Calculations on the carbon self-interstitial complexed with a vanadium substitutional on silicon in 4H-carborundum (4H polytype, charge -1, C3v symmetry, atom: the defect's C, with 1 C and 1 V as neighbours) with r2SCAN yield a largest wavenumber from the one-atom partial Hessian (rest of the lattice frozen) of 1362 cm-1, a single-atom vibrational frequency along the axis of intermediate stiffness with all other atoms frozen of 448 cm-1 and a ν̃_E (softest axis, all other atoms fixed) of 445 cm-1. Calculations on monoclinic (P21/c) HfO2 (clamped to the polar phase's (001) plane at +1% biaxial strain, in its own lowest orientation) with r2SCAN+rVV10 yield an average transverse effective charge Z*T of Hf of 5.13 e and an average transverse effective charge Z*T of O of -2.57 e. Calculations on interstitial Ar in Al3Sc (Pm-3m) (most stable site, Ar takes a site of Al and pushes that atom out, Ar next to 9 Al and 4 Sc, host Al displaced off the lattice sites) with r2SCAN (remark: rough, from a coarse k-mesh) yield a trace of the relaxation volume tensor of 43.1 Å³. With LDA, we obtain for wurtzite Al0.75Sc0.25N with La on 8.33% of the cation sites ((0001) film at -2% biaxial strain, one quasi-random Al32Sc12La4N48 cell, single domain) (remark: not checked against measurements) a piezoelectric coefficient e33 of 2.15 C m⁻², a piezoelectric coefficient e31 of -0.74 C m⁻², a piezoelectric coefficient e15 of -0.63 C m⁻² and a piezoelectric stress constant e31,f of a clamped thin film of -1.81 C m⁻².